Computed values

compound  system  functional  remark  change in adsorption energy from the clean surface (positive if weaker) [eV]
SiH₂I₂/Si-terminated NiSi₂(111) with an Ni precoverage of 15.6 nm⁻²  in-plane cell area 1.15 nm²  r2SCAN+rVV10//rev-vdW-DF2  the same calculation in rev-vdW-DF2 missed its lab check on clean surfaces; an adsorbed state may be short-lived; it may split as it lands; it binds differently on the clean surface  -2.53